Simulation summary

formula, case, theory, lowest Wiberg bond order from Mn to Cl, highest Wiberg bond order from Mn to Cl, Wiberg bond order from Mn to water
aqueous [MnCl3(H2O)2]⁻, "trigonal bipyramidal, sextet", ωB97M-V/SMD//B3LYP-D4 with no outer waters, 0.30, 0.32, 0.12